First-principles data

Formula; Space group; System; Functional; Remark; Result
AmP (001); No. 225; 11.3 Å slab; SCAN+rVV10; -; "near-Fermi-level density of states (DOS, window half-width ≈ 0.2 eV) 1.578 states/eV per atom; spin polarisation in the vicinity of the Fermi level 99.96 %; maximum site-projected spin moment 6.289 μB"
Hg6CdTe7; No. 1; neutral point defect Cd_Hg (site 4 of 6), relative to the pure elements, supercell of 28 atoms; hybrid DFT (HSE06); doubtful: it includes the strain energy of another functional's geometry; defect formation energy -0.64 eV
In5Cu; No. 140; -; PET-OMat-S (machine-learned potential); -; K0 38 GPa
BiInTl2Br6; No. 146; point defect Te_Br (site 2 of 2), 1/18 substitution; DFT (PBEsol); -; substitutional energy 1.74 eV
rutile VO2 (110); -; 9.6 Å slab; DFT (r2SCAN); -; "near-Fermi-level density of states (DOS, window half-width ≈ 0.2 eV) 0.360 states/eV per atom; spin polarisation in the vicinity of the Fermi level 100 %; maximum site-projected spin moment 1.383 μB"
Pb2NaRbAs2 (11-20); No. 156; 10.7 Å slab; MS1; -; electron affinity χ 2.96 eV
ZnPdSrGe2; No. 119; point defect Pt_Pd, 1/5 substitution; WC; -; near-Fermi-level density of states (DOS, window half-width ≈ 0.4 eV) 0.334 states/eV per atom
In8Mg3Ca3; No. 12; neutral point defect v_Ca (17-fold site), 28-atom supercell; HISS; -; near-Fermi-level density of states (DOS, window half-width ≈ 0.4 eV) 0.280 states/eV per atom